[transition-state theory on optB88-vdW//r2SCAN+rVV10] non-crystalline SiO2 with an areal fluorine density of 4.1 atoms nm⁻², reaction Mo(CO)6 → Mo(CO)5* + CO, in-plane cell area 1.45 nm², pressure of the gas 10 Pa (remark: not checked against measurements; one patch of a glass that a learned potential made; the slab has a lower form): log10 of the rate coefficient for desorption of the gaseous product in s⁻¹ at 250 °C = 12.9